First-principles data

According to ωB97M-V/SMD//B3LYP-D4, the fourth transition state in the aqueous cleavage of the Si-N bond of Si(NH2)F2-NH2 (a cluster model of silicon nitride) by H3PO4 (3 further explicit waters, etchant at 1 mol/L, associative path; at this point: Si-O forms) has a Si-N Wiberg bond order (bond to the leaving group) of 0.52, an intrinsic atomic orbital charge on the central Si of 1.96 e, an intrinsic atomic orbital charge on the leaving N of -0.77 e and a Si-O Wiberg bond order (forming bond) of 0.07.

According to ωB97M-V/SMD//B3LYP-D4, the seventh transition state in the aqueous cleavage of the Si-N bond of SiF3-NHSiH3 (a cluster model of silicon nitride) by water (helped by H2PO4⁻) (3 further explicit waters, etchant at 1 mol/L, associative path; at this point: H transfer) has a Si-N Wiberg bond order (bond to the leaving group) of 0.42, an intrinsic atomic orbital charge on the central Si of 1.93 e and an intrinsic atomic orbital charge on the leaving N of -0.93 e.

According to ωB97M-V/SMD//B3LYP-D4, the second intermediate in the aqueous cleavage of the Si-N bond of Si(OSi(OH)3)(OH)2-NHSiH3 (a cluster model of nitride with silica on it) by OH⁻ (3 further explicit waters, etchant at 1 mol/L, associative path; at this point: adduct) has a Si-N Wiberg bond order (bond to the leaving group) of 0.33, an intrinsic atomic orbital charge on the central Si of 1.86 e and an intrinsic atomic orbital charge on the leaving N of -0.94 e.

According to ωB97M-V/SMD//B3LYP-D4, the third transition state in the aqueous cleavage of the Si-N bond of SiCl(OH)2-NHSiH3 (a cluster model of nitride with leftover Cl) by H3PO4 (3 further explicit waters, etchant at 1 mol/L, associative path; at this point: Si-N breaks) has a Si-N Wiberg bond order (bond to the leaving group) of 0.11, an intrinsic atomic orbital charge on the central Si of 1.77 e and an intrinsic atomic orbital charge on the leaving N of -1.00 e.

According to ωB97M-V/SMD//B3LYP-D4, the first intermediate in the aqueous cleavage of the Si-N bond of SiF2-NH in the ring SiF2NH(SiH2NH)2 (a cluster model of silicon nitride) by HF (3 further explicit waters, etchant at 1 mol/L, associative path; at this point: adduct) has a Si-N Wiberg bond order (bond to the leaving group) of 0.71, an intrinsic atomic orbital charge on the central Si of 1.92 e and an intrinsic atomic orbital charge on the leaving N of -1.19 e.

At the ωB97M-V/SMD//B3LYP-D4 level, the fourth intermediate in the aqueous cleavage of the Si-N bond of Si(NH2)3-NHSi(NH2)3 (a cluster model of silicon nitride) by HF with H3O⁺ (3 further explicit waters, etchant at 1 mol/L, its parts already together, associative path; at this point: adduct) shows a Si-N Wiberg bond order (bond to the leaving group) of 0.61, an intrinsic atomic orbital charge on the central Si of 1.76 e and an intrinsic atomic orbital charge on the leaving N of -1.19 e.

According to ωB97M-V/SMD//B3LYP-D4, the second intermediate in the aqueous cleavage of the Si-N bond of Si(NHSiH3)2F-NHSiH3 (a cluster model of silicon nitride) by F⁻ (3 further explicit waters, etchant at 1 mol/L, associative path; at this point: adduct) has a Si-N Wiberg bond order (bond to the leaving group) of 0.76, an intrinsic atomic orbital charge on the central Si of 1.78 e, an intrinsic atomic orbital charge on the leaving N of -1.18 e and a Si-O Wiberg bond order (new bond) of 0.69.

According to ωB97M-V/SMD//B3LYP-D4, the fourth transition state in the aqueous cleavage of the Si-N bond of Si(NHSiH3)F2-NHSiH3 (a cluster model of silicon nitride) by water (helped by H3PO4) (3 further explicit waters, etchant at 1 mol/L, associative path; at this point: Si-O forms) has a Si-N Wiberg bond order (bond to the leaving group) of 0.52, an intrinsic atomic orbital charge on the central Si of 1.93 e, an intrinsic atomic orbital charge on the leaving N of -0.94 e and a Si-O Wiberg bond order (forming bond) of 0.06.

According to ωB97M-V/SMD//B3LYP-D4, the second intermediate in the aqueous cleavage of the Si-N bond of Si(NH2)2(OH)-NH2 (a cluster model of silicon nitride) by OH⁻ (3 further explicit waters, etchant at 1 mol/L, associative path; at this point: adduct) has a Si-N Wiberg bond order (bond to the leaving group) of 0.33, an intrinsic atomic orbital charge on the central Si of 1.77 e and an intrinsic atomic orbital charge on the leaving N of -0.77 e.

At the ωB97M-V/SMD//B3LYP-D4 level, the second transition state in the aqueous cleavage of the Si-N bond of Si(NH2)2F-NHSiH3 (a cluster model of silicon nitride) by HF with H3PO4 (3 further explicit waters, etchant at 1 mol/L, its parts already together, associative path; at this point: H transfer) shows a Si-N Wiberg bond order (bond to the leaving group) of 0.82, an intrinsic atomic orbital charge on the central Si of 1.88 e and an intrinsic atomic orbital charge on the leaving N of -1.18 e.

At the ωB97M-V/SMD//B3LYP-D4 level, the second transition state in the aqueous cleavage of the Si-N bond of SiH2(NH2)-NHSiH3 (a cluster model of hydrogen-rich nitride or polysilazane) by OH⁻ (3 further explicit waters, etchant at 1 mol/L, associative path; at this point: Si-N breaks and 2 H transfers) shows a Si-N Wiberg bond order (bond to the leaving group) of 0.41, an intrinsic atomic orbital charge on the central Si of 1.27 e and an intrinsic atomic orbital charge on the leaving N of -1.08 e.

According to ωB97M-V/SMD//B3LYP-D4, the second intermediate in the aqueous cleavage of the Si-N bond of Si(SiH3)(NH2)2-NHSiH3 (a cluster model of silicon-rich nitride) by water (helped by H3PO4) (3 further explicit waters, etchant at 1 mol/L, associative path; at this point: adduct) has a Si-N Wiberg bond order (bond to the leaving group) of 0.79, an intrinsic atomic orbital charge on the central Si of 1.39 e, an intrinsic atomic orbital charge on the leaving N of -1.19 e and a Si-O Wiberg bond order (new bond) of 0.75.

At the ωB97M-V/SMD//B3LYP-D4 level, the fourth intermediate in the aqueous cleavage of the Si-N bond of Si(NH2)2F-NHSiH3 (a cluster model of silicon nitride) by HF2⁻ (1 further explicit water, etchant at 1 mol/L, associative path; at this point: adduct) shows a Si-N Wiberg bond order (bond to the leaving group) of 0.42, an intrinsic atomic orbital charge on the central Si of 1.87 e and an intrinsic atomic orbital charge on the leaving N of -0.97 e.

At the ωB97M-V/SMD//B3LYP-D4 level, the first intermediate in the aqueous cleavage of the Si-N bond of Si(NH2)3-N(CH3)2 (a cluster model of SiCN) by F⁻ (3 further explicit waters, etchant at 1 mol/L, associative path; at this point: adduct) shows a Si-N Wiberg bond order (bond to the leaving group) of 0.55, an intrinsic atomic orbital charge on the central Si of 1.72 e, an intrinsic atomic orbital charge on the leaving N of -0.66 e and a Si-F Wiberg bond order (new bond) of 0.41.

At the ωB97M-V/SMD//B3LYP-D4 level, the intermediate in the aqueous cleavage of the Si-N bond of Si(OPO(OH)2)(OH)2-NHSiH3 (a cluster model of nitride in phosphoric acid) by HF with H3O⁺ (3 further explicit waters, etchant at 1 mol/L, its parts already together, associative path; at this point: adduct) shows a Si-N Wiberg bond order (bond to the leaving group) of 0.42, an intrinsic atomic orbital charge on the central Si of 1.91 e, an intrinsic atomic orbital charge on the leaving N of -0.94 e and a Si-F Wiberg bond order (new bond) of 0.54.

At the ωB97M-V/SMD//B3LYP-D4 level, the sixth transition state in the aqueous cleavage of the Si-N bond of Si(NH2)2F-NHSiH3 (a cluster model of silicon nitride) by HF2⁻ (4 further explicit waters, etchant at 1 mol/L, associative path; at this point: Si-N breaks) shows a Si-N Wiberg bond order (bond to the leaving group) of 0.13, an intrinsic atomic orbital charge on the central Si of 1.88 e and an intrinsic atomic orbital charge on the leaving N of -0.99 e.